According to r²SCAN+rVV10, In$_{2}$HgCs$_{2}$Br$_{6}$ (P$\bar{1}$) has a main component V$_{zz}$ of the EFG tensor at Hg of -7.33 ×10²¹ V/m² and a Hg-site field-gradient asymmetry parameter of 0.72.
According to DFT-r2SCAN, CuPt$_{2}$Mn (I4/mmm) has a main component V$_{zz}$ of the EFG tensor at Pt of 12.1 ×10²¹ V/m² and a Pt-site field-gradient asymmetry parameter of 0.09.
At the DFT-r2SCAN level, GaAu$_{2}$La$_{5}$ (I4/mcm) shows a main component V$_{zz}$ of the EFG tensor at Au of -10.5 ×10²¹ V/m², an Au-site field-gradient asymmetry parameter of 0.93, an Au quadrupolar coupling constant C$_{Q}$ (absolute value) of 139 MHz and a highest zero-field quadrupole resonance frequency of the Au nuclei of 78.8 MHz.
At the DFT-r2SCAN level, Sc6IrGe2 (P-62m) shows a main component V$_{zz}$ of the EFG tensor at Ir of 14.6 ×10²¹ V/m², an Ir-site field-gradient asymmetry parameter of 0.00, an Ir quadrupolar coupling constant C$_{Q}$ (absolute value) of 288 MHz and a highest zero-field quadrupole resonance frequency of the Ir nuclei of 144 MHz.
At the DFT-r2SCAN level, PtFe$_{2}$Ge (P4/mmm) shows a main component V$_{zz}$ of the EFG tensor at Pt of -20.9 ×10²¹ V/m² and a Pt-site field-gradient asymmetry parameter of 0.00.
According to DFT-r2SCAN, Sn$_{8}$IrLa$_{2}$ (P4/mmm) has a main component V$_{zz}$ of the EFG tensor at Ir of 4.84 ×10²¹ V/m² and an Ir-site field-gradient asymmetry parameter of 0.00.
According to DFT-r2SCAN, PtRh$_{4}$V (Cmmm) has a main component V$_{zz}$ of the EFG tensor at Pt of -5.71 ×10²¹ V/m² and a Pt-site field-gradient asymmetry parameter of 0.73.
According to DFT-r2SCAN, PtPd$_{3}$Fe$_{4}$ (Pmma) has a main component V$_{zz}$ of the EFG tensor at Pt of 2.88 ×10²¹ V/m² and a Pt-site field-gradient asymmetry parameter of 0.55.